1. Y3MnNi8 [R3m]: DFT (r2SCAN) bulk modulus B_0 134 GPa
2. perovskite YTiO3 [Pnma]: r²SCAN+U density 5.28 g/cm3, formation energy with respect to competing phases -42 meV/atom